First-principles data

A potassium substitutional on gallium in GaN (charge -1, spin 1/2, about Cs symmetry, nucleus: Ga with 4 N at 1.94 to 1.98 Å, 4.95 Å from the atom with the most spin) was studied in PBEsol on HSE06 geometries, where its ⁶⁹Ga quadrupole coupling constant equals 3.91 MHz and its net unpaired spin inside the atomic Voronoi polyhedron equals 0.000 electrons. Within HSE, an iron substitutional on gallium adjacent to a zirconium substitutional on gallium in monoclinic Ga2O3 (charge +1, spin 5/2, on the Ga site with 6 O at a mean 2.00 Å and the Ga site with 6 O at a mean 2.00 Å, about C1 symmetry, nucleus: Ga with 4 O at 1.83 to 1.86 Å, 3.29 Å from the atom with the most spin) is found to have a ⁶⁹Ga quadrupole coupling constant of 13.6 MHz, a quadrupolar asymmetry parameter η_Q of 0.65, a net unpaired spin inside the atomic Voronoi polyhedron of 0.006 electrons, a N_s↑ − N_s↓ in the atom's PAW sphere of 0.002 electrons, a p-projected spin magnetization within the atom's PAW sphere of 0.003 electrons and a d-orbital spin population in the atom's PAW sphere of 0.003 electrons.